DFT results

r2SCAN+rVV10 gives Pt(111) on BaO-ended BaSnO3(001) (cubic perovskite structure) a film–substrate separation of 2.51 Å.

r2SCAN+rVV10 gives I4/mmm Ca4As2O(101) on Cmcm SnSe(010) a W_sep of 0.852 J/m², a shortest interatomic distance across the interface of 2.74 Å and an interface dipole potential of -1.42 eV.

r2SCAN+rVV10 predicts that a film of fcc Al(111) on hexagonal Ti5Si3(0001) has a W_sep of 2.96 J/m², a shortest interatomic distance across the interface of 2.52 Å and a CPD of 0.869 eV.

r2SCAN+rVV10 predicts that P4/nmm LaOF(100) on C2/m Ga2O3(100) has a W_sep of 1.03 J/m², a shortest interatomic distance across the interface of 1.91 Å and an interface dipole potential of -1.77 eV.

r2SCAN+rVV10 with HSE06 band edges predicts that a bilayer with MoSeTe on top of WTeS (remark: this method failed a lab check: barrier for holes) has a valence band discontinuity ΔE_v (positive if higher in WTeS) of -0.950 eV.

r2SCAN+rVV10 with HSE06 band edges gives P63/mmc La(0001) on C2/c Lu2SiO5(10-1) (remark: this method failed a lab check: a barrier's change between two metals on one substrate) an n-type Schottky barrier height of 1.48 eV and a p-type Schottky barrier height of 5.04 eV.

r2SCAN+rVV10 gives a film of hexagonal Sc5Si3(0001) on fcc Cu(111) a W_sep of 2.80 J/m², a shortest interatomic distance across the interface of 2.33 Å and a CPD of -0.707 eV.

r2SCAN+rVV10 predicts that I-4 Cu2ZnGeTe4(100) on P63/mmc MgMoN2(10-12) has a W_sep of 1.07 J/m², a shortest interatomic distance across the interface of 1.87 Å and an interface dipole potential of -0.205 eV.

r2SCAN+rVV10 gives a film of monoclinic TaSb2(001) on rhombohedral CaPtF6(01-12) a shortest interatomic distance across the interface of 1.94 Å and an interface dipole potential of -1.89 eV.

r2SCAN+rVV10 with HSE06 band edges predicts that cubic RuAl(110)/β-SiB3(010) (remark: this method failed a lab check: a barrier's change between two metals on one substrate) has an n-type Schottky barrier height of 0.0418 eV and a p-type Schottky barrier height of 2.15 eV.

r2SCAN+rVV10 predicts that a film of bcc Cr(110) on B2 VTc(110) has a W_sep of 6.05 J/m², a shortest interatomic distance across the interface of 2.56 Å and a CPD of -0.193 eV.

HSE06+SOC predicts that the In0.4375Ga0.5625As0.125P0.875–Al0.8125Ga0.1875As0.875P0.125 heterointerface on a (001) GaAs substrate has a conduction band discontinuity ΔE_c (positive if higher in Al0.8125Ga0.1875As0.875P0.125) of 0.0501 eV, a valence band discontinuity ΔE_v (positive if higher in In0.4375Ga0.5625As0.125P0.875) of 0.106 eV, a calculated band gap E_g of In0.4375Ga0.5625As0.125P0.875 of 1.81 eV and a calculated band gap E_g of Al0.8125Ga0.1875As0.875P0.125 of 1.97 eV.

r2SCAN+rVV10 gives a film of TiSi2(111) (Fddd) on cubic AuZn(100), coincidence cell 2 a W_sep of 2.16 J/m², a shortest interatomic distance across the interface of 2.37 Å and a CPD of -0.317 eV.

r2SCAN with HSE06 band edges gives Ga2AsP(001) with a TaSi2 overlayer (remark: this method failed a lab check: a barrier's change between two contacts on one III–V crystal; this method failed a lab check: a barrier's change between two nitrides or other such compounds on Si or Ge) an n-type Schottky barrier height of 0.943 eV and a p-type Schottky barrier height of 0.865 eV.

r2SCAN+rVV10 gives Fm-3m Ag(111) on Pbcn BiVO4(001) a shortest interatomic distance across the interface of 2.36 Å and an interface dipole potential of -0.726 eV.

r2SCAN with HSE06 band edges predicts that BP(110) with a TaN overlayer (remark: this method failed a lab check: a barrier's change between two contacts on one III–V crystal; this method failed a lab check: a barrier's change between two nitrides or other such compounds on Si or Ge) has an n-type Schottky barrier height of 1.58 eV and a p-type Schottky barrier height of 0.368 eV.

r2SCAN+rVV10 predicts that P4/nmm SrHCl(001) on I4/mmm La2O2Te(101) has a W_sep of 0.328 J/m², a shortest interatomic distance across the interface of 3.05 Å and an interface dipole potential of 0.220 eV.

r2SCAN+rVV10 predicts that an As(0001) contact to ML α-In2Se3 (tetrahedral In down) has an energy per unit area to separate the interface into unrelaxed slabs of 0.231 J/m², a vertical separation d_z at the interface of 3.37 Å, a contact work function of 4.71 eV and a sheet-induced vacuum level shift of 1.33 eV.

r2SCAN+rVV10 gives I4/mmm TaNi2(001) on Fm-3m TiC(100) a W_sep of 4.56 J/m², a shortest interatomic distance across the interface of 1.87 Å and a CPD of 0.682 eV.

r2SCAN gives SnTi3O8 (P2) a work of adhesion W_ad on Ag(001) (r2SCAN) of 0.78 J/m² and a r2SCAN wetting ratio with Ag(001) of 0.39.

r2SCAN+rVV10 predicts that a film of hexagonal WSe2(0001) on tetragonal BaS3(100) has a W_sep of 0.250 J/m², a shortest interatomic distance across the interface of 3.08 Å and an interface dipole potential of -0.0482 eV.

r2SCAN+rVV10 with HSE06 band edges predicts that a tetragonal TeO2(110)/trigonal HfSe2(0001) stack has a valence band discontinuity ΔE_v (positive if higher in TeO2) of -0.336 eV and a conduction band discontinuity ΔE_c (positive if higher in TeO2) of 2.79 eV.

r2SCAN+rVV10 with HSE06 band edges gives a Ru(10-10) contact to ML GeSe (remark: the sheet didn't stay whole; this method failed a lab check: a barrier's change between two contacts, against spectra) an n-type Schottky barrier height of 0.499 eV and a p-type Schottky barrier height of 1.37 eV.

r2SCAN+rVV10 predicts that P63/mmc Ti2AlC(0001) on Fddd TiSi2(111), fit 3 has a W_sep of 3.85 J/m², a shortest interatomic distance across the interface of 2.39 Å and a CPD of 0.147 eV.

r2SCAN+rVV10 with HSE06 band edges predicts that CsCl-type NdHg(100)/tetragonal CdSiAs2(101) (remark: this method failed a lab check: a barrier's change between two metals on one substrate; 4f levels left out) has an n-type Schottky barrier height of 0.361 eV and a p-type Schottky barrier height of 1.09 eV.

a dielectric-dependent hybrid+SOC predicts that β-In0.25Ga1.75O3/β-Al1.25In0.5Ga0.25O3 on β-Ga2O3(010) (remark: this method failed a lab check: barrier for holes) has a valence band discontinuity ΔE_v (positive if higher in β-In0.25Ga1.75O3) of 0.114 eV.

r2SCAN+rVV10 predicts that Fm-3m VH2(111) on P63/mmc MoTe2(0001) has a shortest interatomic distance across the interface of 2.68 Å and an interface dipole potential of 0.239 eV.

r2SCAN+rVV10 predicts that the interface between Os(0001) and Mo2N(101) has a W_sep of 4.32 J/m², a work of adhesion (limited to the metal's work of cohesion) of 4.32 J/m², a wetting angle θ of 79.4 ° and a film–substrate separation of 1.92 Å.

HSE06 with r2SCAN's spin-orbit shift gives a bilayer with SnSe2 on top of PtTeS a calculated band gap E_g of PtTeS of 1.23 eV and a calculated band gap E_g of SnSe2 of 1.45 eV.

r2SCAN+rVV10 with HSE06 band edges predicts that the interface between TiN(001) and La2SiO5(−101) has an n-type Schottky barrier height of 1.73 eV.

r2SCAN predicts that MnYC2 (Cmcm) has a calculated E_gap of 0.00 eV.

r2SCAN+rVV10 with HSE06 band edges gives Cc Cu2SnS3(010) on I-42d CuInS2(110) a valence band discontinuity ΔE_v (positive if higher in Cu2SnS3) of 0.522 eV and a conduction band discontinuity ΔE_c (positive if higher in Cu2SnS3) of -0.0635 eV.